4H-silicon carbide [P6$_3$mc], phosphorus substituting for silicon next to nitrogen substituting for carbon, 4H, q = 0, Cs symmetry; r2SCAN meta-GGA; average distance between the defect P atom and 3 neighboring C atoms 1.804 Å; average distance between the defect N atom and 3 neighboring Si atoms 1.783 Å; net spin magnetic moment 0 Bohr magnetons
amorphous Ga-Zn-O with Ga:Zn = 1:1, O atom (bonded to 1 Ga and 2 Zn at 1.79 to 2.06 Å), pristine, quenched model 5; r2SCAN with semicore states (remark: such values missed their lab check; a learned potential made the glass); nuclear quadrupole coupling constant C_Q of ¹⁷O -4.67 MHz